Calculations on the Pd-Au-In compound Pd2AuIn (No. 225) with LAK yield a density of states within about 0.2 eV of the Fermi level of 0.380 states/eV per atom and a mean Fermi velocity of 9.250 10⁵ m/s.
With DFT-PBEsol, we obtain for vanadium ruthenium cobalt silicide (V2RuCoSi2) (No. 166) (-1.5% biaxial strain in the (0001) plane, other dimensions held) a density of states within about 0.2 eV of the Fermi level of 0.921 states/eV per atom, an energy relative to the unstrained cell of 8.116 meV/atom and a mean in-plane stress, positive in tension of -6.242 GPa.
Calculations on ordered Zn0.75Cd0.25 (No. 139) with DFT-r2SCAN yield a density of states within about 0.2 eV of the Fermi level of 0.313 states/eV per atom and a mean Fermi velocity of 14.05 10⁵ m/s.
With DFT-PBEsol, we obtain for B2 CoAl (Pm-3m) (at 3 GPa) a density of states within about 0.2 eV of the Fermi level of 0.396 states/eV per atom and a mean Fermi velocity of 2.982 10⁵ m/s.
With vdW-DF2, we obtain for Cu3Au-type Ir3Ta a density of states within about 0.2 eV of the Fermi level of 0.414 states/eV per atom and a mean Fermi velocity of 5.766 10⁵ m/s.
Calculations on cesium titanium chloride (CsTiCl3) (No. 194) with DFT-PBE yield a density of states within about 0.2 eV of the Fermi level of 0.509 states/eV per atom and a spin polarisation near the Fermi level of 87.04 %.
Calculations on α-WB (-3% biaxial strain in the (001) plane, other dimensions held) with DFT-PBE yield a density of states within about 0.2 eV of the Fermi level of 0.279 states/eV per atom.
Calculations on molybdenum tin sulfide (MoSn2S6) (No. 12) (-1% uniaxial strain along [100]) with r2SCAN+rVV10 yield a density of states within about 0.2 eV of the Fermi level of 0.227 states/eV per atom, a spin polarisation near the Fermi level of 39.07 % and a largest spin moment on one atom of 1.487 μB.